Q: What does r²SCAN+rVV10 give for Mo(CO)6 adsorbed on a full inhibitor layer of butylphosphonic acid (bound by BuPO3H2 → PC4H10O3* + ½ H2; 5.4 per nm²), less one molecule per cell, on pristine W(110) (A = 1.48 nm² per cell) (remark: the reference layer relaxed to a lower form)?
A: The minimum interatomic distance between O of the adsorbed molecule and H of the inhibitor layer is 2.51 Å, the precursor Mo height above the top non-hydrogen atom of the undisturbed layer is 2.1 Å and the sum of the Bader net atomic charges over the adsorbed molecule is -0.20 e.